formula	space group	case	method	result
Sr2Pt4GaSn3	P-4m2	119Sn Mössbauer spectrum	DFT-r2SCAN	mean isomer shift against CaSnO3 or SnO2 1.67 mm/s
ScTiTaO6	P4_2nm	-	DFT-r2SCAN	volume 11 Å³/atom